DFT results

La3YSc4O12 in Pm, no. 6 | PBEsol | average distance from La to its 8 nearest neighbors 2.587 Å | average distance from Y to its 8 nearest neighbors 2.494 Å
BaLaBiCl8 in C2 | PBEsol | average distance from La to its 8 nearest neighbors 2.865 Å | average distance from Bi to its 8 nearest neighbors 2.834 Å
La2TaNbO8 in P2, no. 3 | PBEsol | average distance from La to its 8 nearest neighbors 2.486 Å